Compound  Space group  System  Method  Remark  Result
magnesium rhodium platinum germanide (Mg4RhPtGe2)  P-6m2, No. 187  -  DFT (r2SCAN)  -  reflectance (450 nm) 48 %; reflectance (550 nm) 51 %; reflectance (633 nm) 52 %; reflectance (650 nm) 51 %
AgMnAs2O7  C2, No. 5  -  r²SCAN+U  -  bulk over shear modulus 4.80; longitudinal sound speed 5.01 km/s; transverse sound speed 2.02 km/s; mean sound speed 2.29 km/s; Debye temperature 293 K; minimum lattice thermal conductivity 0.93 W/(m K)
indium tin telluride (InSn3Te4)  P4/mmm, No. 123  -  r²SCAN+rVV10  -  states at the Fermi level 0.19 per eV per atom
LaCrOSe2  C2/m, No. 12  -  DFT (r2SCAN)  -  bulk modulus 95 GPa
C18H16O3  P-1, No. 2  -  r²SCAN+rVV10  -  electron mass (at 14° from c) 5.7 m_e; electron mass (at 15° from the normal to the ac plane) 15 m_e; electron mass (at 10° from the normal to the bc plane) 30 m_e
BaV(BO3)2  R-3  -  r²SCAN+U shifted to the HSE06 gap  -  refractive index at 589 nm (across c) 2.09; refractive index at 589 nm (along c) 1.88
YPdZn4 intermetallic  Cmcm, No. 63  -  DFT (r2SCAN)  -  reflectance (450 nm) 56 %; reflectance (550 nm) 69 %; reflectance (633 nm) 74 %; reflectance (650 nm) 74 %
NiPd5As4  C2/m  -  DFT (r2SCAN)  -  interband ε2 (3 eV) 10; interband ε2 (5 eV) 8.5
C10H8BiCl3N2  P-1, No. 2  -  r²SCAN+rVV10  -  elastic constant (C44) 4.0 GPa; elastic constant (C55) 2.4 GPa; elastic constant (C66) 41.8 GPa; elastic constant (C14) 0.9 GPa; elastic constant (C15) -0.2 GPa; elastic constant (C16) 31.9 GPa
thallium platinum sulfide (TlPt2S3)  R-3m, No. 166  -  hybrid DFT (HSE06)  -  calculated least direct gap 1.53 eV; calculated band gap with spin-orbit coupling 1.20 eV; calculated least direct gap with spin-orbit coupling 1.20 eV
LiAlPo2  I-42d  -  r²SCAN shifted to the HSE06 gap + spin-orbit coupling  -  refractive index at 589 nm (across c) 3.22; refractive index at 589 nm (along c) 3.31
La8PSe4S3  R-3m, No. 166  -  r²SCAN+rVV10  -  bulk modulus 79 GPa
rubidium praseodymium holmium selenide (Rb4PrHo3Se8)  R-3m, No. 166  -  r²SCAN+rVV10 shifted to the HSE06 gap  4f levels left out  calculated onset above band gap 0.63 eV; onset of direct absorption at 10 per μm 3.46 eV; direct absorption at 589 nm 0.00 per μm; efficiency of an ideal solar cell 0.5 μm thick by direct absorption 2.9 %
lutetium titanium oxide (Lu2Ti4O11)  C2/c, No. 15  -  DFT (r2SCAN)  -  mean Bader charge (Lu) 2.28 e; mean Bader charge (Ti) 2.32 e; mean Bader charge (O) -1.26 e
yttrium copper selenide (Y5CuSe4)  C2/m, No. 12  -  DFT (r2SCAN)  -  electrons per atom (filled shells, Y 4d) 2.1; electrons per atom (filled shells, Cu 3d) 9.6; band centre from the Fermi level (filled shells, Cu 3d) -3.35 eV; electrons per atom (filled shells, Se 4p) 4.6; band centre from the Fermi level (filled shells, Se 4p) -4.85 eV
cesium beryllium scandium fluoride (CsBe2ScF8)  R-3, No. 148  -  r²SCAN shifted to the HSE06 gap  -  refractive index at 589 nm (across c) 1.40; refractive index at 589 nm (along c) 1.41
barium silver iridium fluoride (BaAg2IrF8)  P2/m, No. 10  -  DFT (r2SCAN)  -  nearest neighbours (Ir–F) 1.93 Å; nearest neighbours (Ag–F) 2.38 Å; nearest neighbours (Ba–F) 2.61 Å
ZnAl2O4 spinel  Fd-3m, No. 227  -  DFT (r2SCAN)  -  electron density of states mass 0.37 m_e; effective density of conduction states at 300 K 5.7e+18 per cm³; distance to the next conduction band 3.29 eV; hole mass 1.8 m_e; hole density of states mass 7.9 m_e; effective density of valence states at 300 K 5.5e+20 per cm³
Ti3Pd2Pt  P4/mmm  -  DFT (r2SCAN)  metallic, and in good metals electrons carry most of the heat  bulk over shear modulus 2.44; longitudinal sound speed 5.28 km/s; transverse sound speed 2.72 km/s; mean sound speed 3.04 km/s; Debye temperature 364 K; minimum lattice thermal conductivity 0.96 W/(m K)
ZrNi2Zn intermetallic  P63/mmc, No. 194  -  DFT (r2SCAN)  -  field gradient Vzz (Zr) -4.64 ×10²¹ V/m²; field gradient's asymmetry (Zr) 0.00; quadrupole coupling size (Zr) 19.8 MHz; highest NQR line (Zr) 5.93 MHz; field gradient Vzz (Ni) -3.61 ×10²¹ V/m²; field gradient's asymmetry (Ni) 0.00
Fe2BP3O12  P63/m, No. 176  -  r²SCAN+U  -  electrons per atom (filled shells, Fe 3d) 5.6; band centre from the valence band top (filled shells, Fe 3d) -5.61 eV; electrons per atom (filled shells, B 2p) 1.1; band centre from the valence band top (filled shells, B 2p) -6.17 eV; electrons per atom (filled shells, P 3p) 1.1; band centre from the valence band top (filled shells, P 3p) -5.30 eV
lanthanum nickel gold silicide (La2Ni3AuSi4)  P-4m2, No. 115  -  DFT (r2SCAN)  -  unscreened plasma energy of free electrons 4.47 eV; least unscreened plasma energy over polarisations 3.37 eV; lowest plasmon 15.42 eV; sunlight absorbed by an opaque piece 46 %; daylight through a 10 nm film 31 %; width of hyperbolic range 0.00 eV
lanthanum magnesium manganese oxide (La2MgMnO6)  C2/m, No. 12  -  r²SCAN+U  -  elastic constant (C46) -35.2 GPa
hafnium zirconium indium nitride (Hf4Zr2In3N3)  C2/c, No. 15  -  DFT (r2SCAN)  -  mean Bader basin volume (Hf) 14.8 Å³; mean Bader basin volume (Zr) 14.8 Å³; mean Bader basin volume (In) 26.2 Å³; mean Bader basin volume (N) 12.2 Å³
C15H14BrNO4  P1, No. 1  -  r²SCAN+rVV10  -  energy above hull 239 meV/atom; cohesive energy 4.99 eV/atom; density 1.78 g/cm³
Cs2Ni3VF12  R-3m  -  r²SCAN+U  -  other spins edge below the valence band top 0.21 eV; other spins edge above the conduction band bottom 0.76 eV
niobium aluminum carbide (Nb4AlC3)  P63/mmc, No. 194  -  DFT (r2SCAN)  -  states at the Fermi level 0.28 per eV per atom
barium magnesium gallium germanide (BaMg2GaGe)  I4mm, No. 107  -  DFT (r2SCAN)  -  states at the Fermi level 0.30 per eV per atom
rubidium platinum uranium selenide (RbPtUSe3)  Cmcm, No. 63  -  hybrid DFT (HSE06)  -  calculated band gap 0.0 eV
Ba2GaSnSe5  Cmc21  119Sn Mössbauer spectrum  r²SCAN+rVV10  -  isomer shift against CaSnO3 or SnO2 (Sn) 2.67 mm/s; quadrupole splitting (Sn) 0.49 mm/s; field gradient Vzz (Sn) -5.78 ×10²¹ V/m²; field gradient's asymmetry (Sn) 0.34
Sr2PtAg intermetallic  Amm2, No. 38  -  DFT (r2SCAN)  -  states at the Fermi level 0.41 per eV per atom
Li2Ag2Al intermetallic  C2/m, No. 12  -  DFT (r2SCAN)  -  permittivity at 633 nm (ε1) -16; permittivity at 633 nm (ε2) 7.5